Simulation summary

crystal	space group	system	theory	minimum P-Ru distance [angstrom]	off-center displacement of P [angstrom]
elemental ruthenium	P6_3/mmc, hexagonal	Al-P complex formed by replacing two Ru atoms with one Al and one P, supercell of 96 sites, pair distance 4.61 Å, ideal sites 4.69 Å apart, 2 shared host neighbours	r²SCAN	2.59	0.08